{"formula": "MoInO4", "sg": "No. 14", "case": "(001) surface, 7.3 Å thick film", "xc": "PBEsol", "magnetic moment per atom [Bohr magnetons per atom]": 0.00}
{"formula": "La2Ru3Co", "sg": "No. 166", "case": "Y-for-La substitution (Y_La), 1-in-8 replacement", "xc": "PBEsol+DMFT", "largest lasting magnetic moment of any d shell in the paramagnetic regime [Bohr magnetons]": 0.741, "maximum equal-time d-shell moment [Bohr magnetons]": 1.618}
{"formula": "ordered Mg0.75Cd0.25S", "sg": "No. 215", "xc": "PBEsol", "B0 [GPa]": 59}
{"formula": "Ba2LuBiO6", "sg": "R-3", "case": "Sn substituting for Bi, 1 in 4", "xc": "r2SCAN", "cell parameter a [Å]": 6.036, "c-axis lattice parameter [Å]": 14.69, "average distance from the impurity site to the 6 nearest atoms [Å]": 2.077, "change in cell volume per atom [%]": -0.757}
{"formula": "Sc4Pd2CuIn", "sg": "No. 166", "case": "neutral In antisite on the Pd site (In_Pd), 32-atom supercell", "xc": "r2SCAN", "remark": "doubtful: the result may have an error that comes from the set-up or the analysis", "average outward breathing displacement of the defect's nearest neighbours [Å]": 0.035}
{"formula": "Ca2MgPt4Al3", "sg": "P-4m2", "case": "Pb substituting for Mg, 1 in 4", "xc": "AM05", "remark": "doubtful: it includes the strain energy of another functional's geometry", "energy of substitution [eV]": 1.35}
{"formula": "ThRuSi3", "sg": "I4mm", "case": "(100) surface, 4.2 Å film", "xc": "PBEsol", "surface energy γ [J/m²]": 1.69}
{"formula": "Zr3C2Si", "sg": "No. 194", "case": "Ga-for-Si substitution (Ga_Si), 1-in-8 replacement", "xc": "BEEF-vdW", "density of states within about 0.4 eV of the Fermi energy [states/eV per atom]": 0.285}